First-principles data

1. Ge4Si4TaTi2Zr (No. 21): LAK (remark: doubtful: it includes the strain energy of another functional's geometry) energy of mixing from TiTaGe2Si2 and TiZrGe2Si2 in the F222 structure -2.508 meV/atom